First-principles data

Q: What does HSE06 ΔSCF on r2SCAN+rVV10 geometries give for a surface Ti atom (bonded to 5 O, and to Cl of the adsorbate; 1.6 Å below the adsorbate-free surface's top heavy atom) beside intact adsorbed SiH2Cl2 on hydroxylated anatase TiO₂(001) at a terminal OH coverage of 4.7 nm⁻² (coverage 0.78 per nm²) (remark: its lab check passed, but had no case like this; the real surface's full reconstruction is left out; partly dissociated, with a bond stretched by over 18%; its calibration, in a metal, may not carry over; less sure for a transition metal in a compound)?
A: The binding energy Eb of the titanium 2p3/2 level with respect to the vacuum level of the surface without adsorbates (calibrated to one measured line) is 463.71 eV.